{"compound": "cubic W (tungsten)", "space_group": "Pm-3n, No. 223", "system": "Ir in solid solution", "method": "r²SCAN", "remark": "this method missed its lab check", "Q_int (equilibrium, from the most stable site) [eV]": 8.05}
{"compound": "orthorhombic TiSi2 (titanium disilicide)", "space_group": "Cmcm, No. 63", "system": "Co in solid solution, chemical-potential range limited by precipitation of the pure elements or by vacancies forming spontaneously, without other compounds as competing phases", "method": "r²SCAN", "remark": "not checked against measurements", "equilibrium activation energy for diffusion by the interstitial mechanism, relative to its most stable site (Ti-rich limit) [eV]": 4.24, "equilibrium activation energy for diffusion by the interstitial mechanism, relative to its most stable site (Si-rich limit) [eV]": 3.84}
{"compound": "cubic CoSi2 (cobalt disilicide)", "space_group": "Fm-3m, No. 225", "system": "Re in solid solution, chemical-potential range limited by precipitation of the pure elements or by vacancies forming spontaneously, without other compounds as competing phases", "method": "optB86b-vdW on r²SCAN geometries", "remark": "not checked against measurements", "equilibrium activation energy for diffusion by the interstitial mechanism, relative to its most stable site (Co-rich limit) [eV]": 3.35, "equilibrium activation energy for diffusion by the interstitial mechanism, relative to its most stable site (Si-rich limit) [eV]": 2.87}
{"compound": "hexagonal Pd2Si (palladium silicide)", "space_group": "P-62m, No. 189", "system": "Mn in solid solution, chemical-potential range limited by precipitation of the pure elements or by vacancies forming spontaneously, without other compounds as competing phases", "method": "PBEsol on r²SCAN geometries", "remark": "not checked against measurements", "equilibrium activation energy for diffusion by the interstitial mechanism, relative to its most stable site (Pd-rich limit) [eV]": 4.51, "equilibrium activation energy for diffusion by the interstitial mechanism, relative to its most stable site (Si-rich limit) [eV]": 4.30}